Computed values

K3Na6As2P [Immm], +3% biaxial strain in the (010) plane, other dimensions held by HSE06 (remark: without LO-TO splitting) → highest-frequency Γ mode without LO–TO splitting 197 1/cm
YCoAl2 [Cmcm] by HSE12s → volume 17.4 Å³/atom
tetragonal ScIrZn2 [I4/mmm] by r2SCAN+SOC → electronic DOS in a window of about ±0.2 eV centered on the Fermi energy 0.328 states/eV per atom, average band velocity magnitude at EF 6.809 10⁵ m/s
trigonal InAlN2 [P3m1], under biaxial strain of +1% in the (11-20) plane by DD-PBE0 → theoretical bandgap 1.91 eV; vs experimental value: Al0.5In0.5N (alloy, wurtzite, P63mc): optical gap 2.56 eV (film, sputtered on sapphire, degenerate n-type 10^20-10^21 cm-3, Burstein-Moss shifted)
tetragonal Cs3AuI2 [I4/mmm] by N12 → bulk modulus K 8 GPa
orthorhombic NiAu2CuSn2 [Immm], uniaxial [001] strain of +2.25%, laterally clamped by r2SCAN → electronic DOS in a window of about ±0.2 eV centered on the Fermi energy 0.418 states/eV per atom, strain energy per atom 5.285 meV/atom, uniaxial tensile stress (negative in compression) 4.076 GPa
tetragonal V2MnIr2Ru [I4mm] by r2SCAN (remark: doubtful: it relaxed to a cell whose proportions differ from the given one's by over 8%) → electronic DOS in a window of about ±0.4 eV centered on the Fermi energy 0.785 states/eV per atom, spin polarisation near the Fermi level 58.67 %, GH 79.61 GPa, Young's modulus (Voigt–Reuss–Hill average) 214.9 GPa, largest normal-mode wavenumber at the simulation cell's Brillouin-zone center 301.1 1/cm, largest local spin magnetic moment μ_spin 3.965 μB
InCdGaF6 [P312], +1.2% biaxial strain in the (0001) plane by evGW0@r2SCAN → theoretical minimum direct band gap 5.988 eV